Calculated properties

## Ag3VO4 (space group I-42m)
an optimally tuned hybrid (PBE-based) results
tuned share of exact exchange at short range: 35.4 %
spread of the Wannier function that it's tuned on: 3.16 Å²

## Al2 Mg1 Te4 (space group P-42m)
an optimally tuned hybrid (PBE-based) results
tuned share of exact exchange at short range: 37.4 %
spread of the Wannier function that it's tuned on: 2.85 Å²